First-principles data

According to HSE06 on r²SCAN geometries, an O atom (neighbours Ga at 1.90 Å (which has 4 O), Zn at 1.96 Å (4 O), Zn at 2.00 Å (4 O); 2.09 Å from the defect) at an O vacancy (charge +1; the missing O was bonded to 1 In and 2 Ga; nearest metals Ga at 1.7 Å, In at 1.8 Å, Ga at 2.8 Å, Zn at 3.3 Å and Ga at 3.4 Å) in amorphous mixed oxide of indium, gallium and zinc in the atomic proportions 1:2:1 (remark: not checked against measurements; a learned potential made the glass; this form is never the stable one in HSE06) has an isotropic ¹⁷O hyperfine constant a_iso of -61.1 MHz, a principal ¹⁷O hyperfine coupling constant of smallest magnitude of -52.6 MHz, an intermediate-magnitude principal value of the ¹⁷O hyperfine tensor of -53.1 MHz and a ¹⁷O hyperfine principal value (largest in magnitude) of -77.6 MHz.